SeSn3Zr5 [P6_3/mcm, no. 193] was studied in r2SCAN, where its ratio of the second-largest to the largest principal plasma energy equals 0.68, its solar absorptance of a flat surface equals 49 %, its daylight transmittance at a film thickness of 200 nm equals 0.00 %, its −ε′/ε″ (555 nm) equals 0.00, its R at 555 nm equals 44 % and its reflectance contrast between polarisations at 555 nm equals 2 points.

Within isotropic Eliashberg theory in r2SCAN, ZrGe2 (zirconium digermanide) [Cmcm, no. 63] is found to have a Tc (isotropic Migdal–Eliashberg) of 0.0 K. When it is measured, the superconducting temperature is 0.3 K (oC12 (ZrSi2)).

Within HSE06, tapiolite-(Mn) (manganese tantalate) is found to have a calculated smallest direct gap of 3.12 eV.

Within strained cells' levels (r2SCAN, without spin-orbit coupling), sulvanite copper niobium selenide is found to have an electron deformation potential of 2.3 eV.

Within r2SCAN+rVV10, ordered SnTe0.5Se0.5 [Pm, no. 6] is found to have a width of the spectral range with hyperbolic behavior of 0.00 eV, a CIELAB chroma of 7, a L* value of 84, a CIELAB red–green component of -3, a CIE 1976 colour parameter b* of 6 and a solar absorptance of a flat surface of 40 %.

Within Boltzmann equation in the hybrid HSE06, zinc-blende beryllium sulfide (temperature: 300) is found to have an average lattice thermal conductivity at 300 K from the Boltzmann transport equation (HSE06) of 168.62 W/(m K), a lattice thermal conductivity along the least conductive direction at 300 K (BTE, HSE06) of 168.62 W/(m K), a lattice thermal conductivity anisotropy ratio κ_max/κ_min at 300 K (BTE, HSE06) of 1.00, an average phonon broadening relative to mode frequency at 300 K from the BTE with the HSE06 hybrid functional of 0.30 % and an off-diagonal share of the lattice thermal conductivity at 300 K in an HSE06 BTE calculation of 0.48 %.

Cd4Te3Se [Pmm2] (temperature: 300) was studied in HSE06, where its largest principal value of the lattice thermal conductivity tensor at 300 K (HSE06, phonon BTE) equals 5.16 W/(m K), its isotropic average of κl at 300 K in the absence of isotopic disorder (HSE06 Boltzmann transport calculation) equals 5.09 W/(m K), its Γ_4ph/Γ_total of heat-carrying modes (300 K, BTE, HSE06) equals 20.7 %, its phonon mean-free-path at a normalised accumulated thermal conductivity of 0.5 at 300 K (Peierls–Boltzmann equation, HSE06) equals 232.2 nm, its κph(300 K) along a from HSE06 Boltzmann transport calculations equals 5.05 W/(m K) and its lattice contribution to the thermal conductivity along b at 300 K (Boltzmann transport, HSE06 hybrid functional) equals 4.91 W/(m K).

Within r2SCAN, Ba2NiRuO6 [P63/mmc] is found to have a maximum on-site magnetic moment of 1.37 μ_B, a μ_0M_s of 0.00 T, a magnitude of the spin polarisation of the Fermi-level density of states of 0.00 % and a FM stabilisation energy against the most favourable competing order of -13 meV per magnetic atom.

Mn2Ga3 [I4/mmm] was studied in r2SCAN, where its ΔHf equals -0.12 eV per atom.

CuGe2La [Cmcm, no. 63] was studied in r2SCAN, where its phonon-limited resistivity at 300 K along the most conductive direction (r2SCAN, with any spin-orbit correction) equals 28.41 μΩ·cm.

Within r2SCAN+rVV10, LiP3Si2 [Cc, no. 9] is found to have a ΔHf of -0.36 eV per atom.

Within Meep, on r2SCAN, InSn7Zr4 [I-4m2, no. 119] is found to have a contrast for dense lines and spaces on the mask of 91.1 % and a best focus (BF) difference between two pitches on the photomask of 13.4 nm.

Within r2SCAN, the (110) surface of CaCdZn2O4 [I-42m] is found to have a surface energy of 0.83 J m-2.

Within r2SCAN, OSc4Zr [R-3m, no. 166] is found to have a cell volume per atom of 19.8 Å³ per atom.

cubic lead hafnate was studied in DD-r2SCANH with spin-orbit coupling, where its lowest direct band-to-band transition energy minus band gap in DD-r2SCANH equals 0.00 eV.

Within r2SCAN, from the Fermi surface, Na3Sr3Cd [Imm2] is found to have a mean free-carrier plasma frequency ωpl of 3.57 eV.

Within r2SCAN, Mg2PtSi2 (001) [C2/m, no. 12] is found to have a surface energy of 1.12 J m-2.

Within PBE0, BeK2SnTe4 [I-42m, no. 121] is found to have a calculated smallest direct gap of 2.45 eV, a calculated density of 4.55 g/cm^3 and a ΔE vs. competing phases of 34 meV per atom.

BeCd3Te4 [P-43m, no. 215] was studied in HSE06, where its calculated energy gap equals 2.10 eV.

Within r2SCAN+U, CeK2MnO4 [P2/m, no. 10] is found to have a cell volume per atom of 15.5 Å³ per atom.

BaGa2SiSe6 [P1] was studied in HSE06, on the structure from r2SCANh, of the electrons alone, at long wavelengths, where its HSE06 refractive index equals 2.421 and its birefringence Δn calculated with HSE06 equals 0.079.

Within r2SCAN, palmierite-type Ba3Nb2O8 is found to have a shear modulus of 28 GPa and a Young's modulus E of 73 GPa.

Within r2SCAN, Ba8O24Ta7 [P3m1, no. 156] is found to have a ΔHf of -3.22 eV per atom.

cavoite (CaO7V3) was studied in r2SCAN+U, where its calculated Kane energy parameter of the lowest vertical band-to-band transition equals 0.00 eV, its calculated offset of the absorption edge above Eg equals 0.14 eV, its birefringence at 589 nm equals 0.280 and its refractive index at 589 nm equals 2.18.